DFT results

At the DFT-r2SCAN level, Hf1 P1 Se1 in P4/nmm shows a modulus of rigidity (G) of 27 GPa and a Young's modulus E of 65 GPa.

At the r2SCAN+rVV10 level, TcIn15Al16Sb31Te in Cm shows a modulus of rigidity (G) of 25 GPa and a Young's modulus E of 64 GPa.

According to DFT-r2SCAN, Sc9ThN10 in Cmmm has a modulus of rigidity (G) of 136 GPa and a Young's modulus E of 332 GPa.

At the DFT-r2SCAN level, the Tb-Al compound Tb4Al13 in Im-3m shows a modulus of rigidity (G) of 40 GPa and a Young's modulus E of 103 GPa.

At the r2SCAN+rVV10 level, Tl2ThTe3 in P21/m shows a modulus of rigidity (G) of 15 GPa and a Young's modulus E of 37 GPa.

At the DFT-r2SCAN level, CoNi12Ga2Sb (cobalt nickel gallium antimonide) in P4/mmm shows a modulus of rigidity (G) of 96 GPa and a Young's modulus E of 249 GPa.

At the r2SCAN+rVV10 level, Ca2 Ge1 N4 Si1 in I-4 shows a modulus of rigidity (G) of 73 GPa and a Young's modulus E of 186 GPa.

At the DFT-r2SCAN level, As1 Ge1 in P63/m shows a modulus of rigidity (G) of 9 GPa and a Young's modulus E of 22 GPa.

At the DFT-r2SCAN level, the Ta-Nb-Hg compound Ta2NbHg in P4/nmm shows a modulus of rigidity (G) of 43 GPa and a Young's modulus E of 118 GPa.

According to r2SCAN+U, CuVO4 (copper vanadium oxide) in C2/c has a modulus of rigidity (G) of 11 GPa and a Young's modulus E of 26 GPa.

At the DFT-r2SCAN level, AuAl in Pnma shows a modulus of rigidity (G) of 25 GPa and a Young's modulus E of 71 GPa.

At the DFT-r2SCAN level, the Ti-Hg-Al compound Ti5Hg2Al4 in I4/mmm shows a modulus of rigidity (G) of 47 GPa and a Young's modulus E of 122 GPa.